First-principles data

We ran optB88-vdW on FeCu2Al4 (space group R3m, no. 160) (remark: doubtful: it includes the strain energy of another functional's geometry) and found that its E_form is -0.23 eV atom⁻¹.
When SrMgYTaO6 (space group F-43m, no. 216) is calculated with GGA-PBEsol, the E_form is -2.98 eV atom⁻¹.
When BeAsP (space group Pna21, no. 33) is calculated with PET-OMAD-S (machine-learned potential), the bulk modulus is 74 GPa.
When CrRu2Rh6 (space group C2/m) (+1.2% biaxial strain in the (001) plane) is calculated with MS-PBEl, the computed bandgap energy is 0.00 eV.
When Rb2In2As2O (space group C2/m, no. 12) is calculated with HSE, the energy at which optical absorption first reaches 10 per micrometre is 2.787 eV, the spectral reflectance at 589 nm is 23.45 %, the refractive index n (λ = 589 nm) is 2.861, the extinction coefficient k at 589 nm is 0.209, the refractive index n (λ = 193 nm) is 1.632 and the extinction coefficient k at 193 nm is 2.029.
When C4H12Cl2CoN20 (space group P4nc, no. 104) is calculated with GGA-PBEsol, the magnetization M is 0.03 Bohr magnetons per atom.
When Ni5Co2Pt4 (space group Cm) is calculated with GGA-PBEsol, the magnetization M is 0.76 Bohr magnetons per atom.
When TaNb2Si2 (space group P4/mbm, no. 127) is calculated with GGA-PBEsol, the DOS near E_F (about ±0.2 eV) is 0.617 states/eV per atom.
We ran HSE06+D3(BJ) on ReW3S7Te (space group P3m1, no. 156) (remark: doubtful: it includes the strain energy of another functional's geometry) and found that its E_form is -0.71 eV atom⁻¹.
We ran AM05 on Al2SeS (space group P2/m) and found that its mean atomic volume is 25.1 Å³/atom.
When Ag4CuCl5 (space group R3m, no. 160) ((0001) plane strained biaxially by +2.4%, remaining dimensions unchanged) is calculated with GGA-PBEsol, the energy relative to the unstrained structure is 4.978 meV atom⁻¹ and the average in-plane stress (tensile positive) is 1.503 GPa.
Experiment gives Au2Al (γ) a formation enthalpy of -104.7 kJ/mol. When Au2Al (space group P63/mmc, no. 194) is calculated with BEEF-vdW, the E_form is -0.20 eV atom⁻¹.